Simulation summary

At the r2SCAN+rVV10 level, tetragonal WSi₂(001) with a tetragonal MnIr(112) overlayer shows a W_sep of 4.54 J/m^2, a minimum distance across the interface d_min of 2.30 Å and a work function of MnIr minus that of WSi₂ of -0.27 eV.

At the r2SCAN+rVV10 level, tetragonal BaTe₃(100) with a cubic K₂O(111) overlayer shows a W_sep of 0.34 J/m^2, a minimum distance across the interface d_min of 3.50 Å and an interface dipole of -2.28 eV.

According to r2SCAN+rVV10 with HSE06 band edges, cubic Ca(100) on top of tetragonal SrHBr(001) (remark: this method failed a lab check: a barrier's change between two metals on one substrate) has an n-SBH of 0.33 eV and a p-SBH of 4.45 eV.

At the r2SCAN+rVV10 level, β-Zr₂N₂S(0001) with a cubic TaN(100) overlayer shows a minimum distance across the interface d_min of 2.11 Å and an interface dipole of -1.05 eV.

At the r2SCAN+rVV10 level, cubic Ge(100) with a chalcopyrite CaGeN₂(001) overlayer shows a minimum distance across the interface d_min of 1.84 Å.

At the HSE level, Ga in place of Ge or Si at the interface of Ge on Si(111) (1.95×10¹⁴ per cm²) shows an E(Si site, interior of Si) − E(main interface site) of 0.53 eV, an energy with respect to the main interfacial site when replacing Ge in the first atomic layer of germanium of 0.06 eV, an energy change on moving the impurity from the main interface site to a substitutional site in the second atomic layer of Ge of 0.00 eV and an E(Ge site, interior of Ge) − E(main interface site) of -0.08 eV.

According to r2SCAN+rVV10, monoclinic TaTe₂(201̄) with a cubic Laves phase HfMo₂(111) overlayer has a W_sep of 1.96 J/m^2, a minimum distance across the interface d_min of 2.70 Å and a work function of HfMo₂ minus that of TaTe₂ of -0.34 eV.

According to r2SCAN with HSE06 band edges, Ir₃Sr deposited on a-SiO₂ (remark: a learned potential made the glass; doubtful) has a p-SBH of 6.16 eV.

At the r2SCAN+rVV10 level, bilayer GeP (remark: this method failed a lab check: normal stiffness) shows a normal stiffness of 29.5 GPa/nm.

According to r2SCAN+rVV10, a Pt(001) coating on YPO₄(100) (zircon type) has an interfacial distance of 1.96 Å.

At the r2SCAN+rVV10 level, Pnma MoGe2(001) on Pmn21 Cu2CdGeS4(110) (remark: this method failed a lab check: work of separation) shows a W_sep of 1.35 J/m^2.

At the r2SCAN+rVV10 with HSE06 band edges level, Pm-3m YPt3(110) on Ia-3 Sc2O3(110) (remark: this method failed a lab check: a barrier's change between two metals on one substrate) shows an n-SBH of 2.36 eV and a p-SBH of 3.33 eV.

According to r2SCAN with HSE06 band edges, a CrB/AlN(0001̄) Schottky junction (remark: this method failed its lab check) has an n-SBH of 2.23 eV and a p-SBH of 3.38 eV.

At the r2SCAN with HSE06 band edges level, a VPd₂/ZnO(101̄0) Schottky junction (remark: this method failed its lab check) shows an n-SBH of 0.08 eV and a p-SBH of 2.42 eV.

According to r2SCAN with HSE06 band edges, a V₃B₂/AlGaN₂(0001) Schottky junction (remark: this method failed its lab check) has an n-SBH of 1.25 eV and a p-SBH of 2.93 eV.

At the r²SCAN level, Ta₃Zr deposited on a-HfSiO₄ (remark: a learned potential made the glass; this method failed a lab check: effective work function on HfO₂) shows an effective gate work function φ_m,eff of 4.015 eV.

At the r2SCAN with hybrid band edges level, amorphous Zr0.9Sc0.1O1.95 on GaN (remark: a learned potential made the glass) shows a valence-edge offset (barrier for holes) of 1.149 eV.

At the r2SCAN with hybrid band edges level, the a-Si₀.₈Ti₀.₂O₂/GaN heterojunction (remark: a learned potential made the glass; this method failed a lab check: barrier for electrons) shows a conduction-edge offset (barrier for electrons) of 2.216 eV.

At the r2SCAN+rVV10 level, R-3m TlBiS2(10-14) on F-43m TiPtGe(110) shows a W_sep of 1.76 J/m^2, a minimum distance across the interface d_min of 2.29 Å and an interface dipole of 0.16 eV.

According to r2SCAN+rVV10, rhombohedral KErTe₂(101̄4) with a cubic LaS(100) overlayer (remark: this method failed a lab check: work of separation) has a W_sep of 0.58 J/m^2.

At the r2SCAN+rVV10 with HSE06 band edges level, P-3m1 CaZn2P2(0001) on Fd-3m Si(111) shows a VBO (CaZn₂P₂ relative to Si) of 0.02 eV and a CBO (CaZn₂P₂ relative to Si) of 0.40 eV.

According to HSE06 + SOC, In₀.₆₈₇₅Ga₀.₃₁₂₅As₀.₈₁₂₅Sb₀.₁₈₇₅/InAs, coherently strained to (110)-oriented GaSb has a CBO (InAs relative to In₀.₆₈₇₅Ga₀.₃₁₂₅As₀.₈₁₂₅Sb₀.₁₈₇₅) of -0.038 eV, a VBO (In₀.₆₈₇₅Ga₀.₃₁₂₅As₀.₈₁₂₅Sb₀.₁₈₇₅ relative to InAs) of 0.191 eV, a calculated band gap E_g of In₀.₆₈₇₅Ga₀.₃₁₂₅As₀.₈₁₂₅Sb₀.₁₈₇₅ of 0.101 eV and a calculated band gap E_g of InAs of 0.253 eV.

At the r²SCAN level, a HfSi₂/F-terminated diamond(001) Schottky junction shows an interfacial energy γ of -2.77 J/m^2.

According to r2SCAN+rVV10, P63/mmc Pt2B(0001) on P63/mmc Ru(10-11) has a W_sep of 4.55 J/m^2, a minimum distance across the interface d_min of 2.65 Å and a work function of Pt₂B minus that of Ru of 0.36 eV.